First-principles data

crystal & symmetry & case & expt. & theory & ΔHf [eV atom⁻¹] \\
\hline
CsIn(CO₃)₂ & R3̄, No. 148 & - & - & HSE06 & -1.6 \\
RhTe₃ & Pnnm, No. 58 & - & - & r2SCAN+D4 & -0.4 \\
Li₂Pd & P3̄m1, No. 164 & spin-restricted & - & r²SCAN & -0.3 \\
MgHgSn₂S₄ & I4̄2m, No. 121 & - & - & r²SCAN & -0.5 \\
Na₄SrAs₂ & R3̄m, No. 166 & - & - & r2SCAN+rVV10 & -0.7 \\
cubic NaClO₃ & - & - & formation enthalpy -365.8 kJ/mol (298 K) & r²SCAN & -0.7 \\
Sc₂Ti₃CN₄ & R3̄m, No. 166 & - & - & PBEsol & -1.8 \\
IrPS & P2₁3, No. 198 & - & - & HSE06 & -1.0 \\